r2SCAN predicts that Sr2NdTaO6 (P21/c) has a calculated density of 6.70 g/cm^3 and an energy relative to the most stable decomposition products of -8 meV/atom. r2SCANh predicts that TiBe16Si15As32 (#82) has a bandgap calculated with spin–orbit coupling (SOC) of 1.51 eV, a calculated density of 4.12 g/cm^3 and an energy relative to the most stable decomposition products of 23 meV/atom. r2SCAN, with faces that a learned potential relaxed and DFT didn't predicts that Cu7GaAl4 (C2/m) has an energy of formation of a 5 nm nanocrystal based on surface slabs optimised with an ML potential instead of DFT of 0.009 eV/atom. HSE06 predicts that calcium tantalum oxynitride (#26) has a minimum vertical separation between the two lowest conduction bands near the CBM (HSE06, up to 5 eV) of 0.16 eV. r2SCAN gives VBe4 (#139) a net magnetization of 0.00 μ_B/atom. r2SCAN gives wurtzite zinc sulfide(11-20) (#186) (remark: on (11−20), next to S and Zn) a dissociation barrier of adsorbed H2 (r2SCAN) of 1.18 eV, a dissociative adsorption barrier of gas-phase H2 (r2SCAN) of 1.125 eV, a r2SCAN energy of H2 fragments coadsorbed on neighboring sites of 0.91 eV and an ETS(H2 dissociation, r²SCAN) of 1.13 eV. r2SCAN gives Nb8Al16C20F (#166) (spin polarization neglected) a cell volume per atom of 11.2 Å3/atom. r2SCAN+rVV10 predicts that Sr2CaF6 (#164) has a bulk modulus of 81 GPa. r2SCAN predicts that Zr6AlTe2 (#189) has a cell volume per atom of 22.1 Å3/atom. r2SCAN predicts that Ho6As5Br (#12) (remark: 4f moments left out) has a net magnetization of 0.00 μ_B/atom. r2SCAN predicts that Bi15ScV16O64 (#119) has a calculated band-gap energy of 2.91 eV. r2SCAN+rVV10 predicts that BaHCl3 (#11) has a shear modulus G of 6 GPa and a Young's modulus E of 15 GPa.